Calculated properties

Calculations on Be_Al-V_N in wurtzite aluminum nitride (P63mc, No. 186) (charge +1, spin 1/2, about Cs symmetry, nucleus: N with 4 Al at 1.84 to 1.91 Å, 1.84 Å from the atom with the most spin, mean of 2 alike) with HSE06 yield a ¹⁴N isotropic hyperfine coupling constant of 6.32 MHz, a ¹⁴N dipolar HFCC A_dip (A∥ = A_iso + 2A_dip) of 1.57 MHz, a ¹⁴N quadrupole coupling constant e²qQ/h of 0.34 MHz, an EFG asymmetry parameter η of 0.49, a net spin within the atom's Voronoi cell of 0.031 electrons and a Ns↑ − Ns↓ in the atom's PAW sphere of 0.002 electrons.